DFT results

- α-cristobalite SiO₂(101) with single silanols (one OH per surface Si) at 4.9 per nm², reaction Al-O-H* + Hf(NMe2)4 → Al-O-Hf(NMe2)3* + HNMe2 (next cycle's ligand exchange; following O-H* + AlMe3 → O-AlMe2* + CH4 and then O-AlMe2* + H2O → O-AlMe(OH)* + CH4 and then O-AlMe(OH)* + H2O → O-Al(OH)2* + CH4; the grafted Al is bonded to one O and one OH of the surface), 1.63 nm² cell: r²SCAN+rVV10 (remark: other bonds change too) Bader charge of the reacting O atom at the transition state -1.47 e, Bader charge of the reacting H atom at the transition state 0.58 e, Bader charge of the reacting Hf atom at the transition state 2.49 e, Bader charge of the reacting N atom at the transition state -1.25 e